r2SCAN+rVV10 run on α-quartz SiO2(10-10) (7.6 vicinal silanols nm⁻²), band of the bend of OH bonded to Si (mixed with the Si-O stretch of OH bonded to Si; the higher in wavenumber of 2 such; one mode per cell) at the reacting site after the step O-H* + HfCl4 → O-HfCl3* + HCl, supercell cross-section 1.3 nm² (remark: not checked against measurements; the product may have lower forms) finished: per-cell infrared absorption intensity for light polarized normal to the surface = 6.6 km/mol